Simulation summary

Task: estimate the PET-OMat-S (machine-learned potential) result for WCo2 (Fd-3m, cubic).
Answer: compression modulus 232 GPa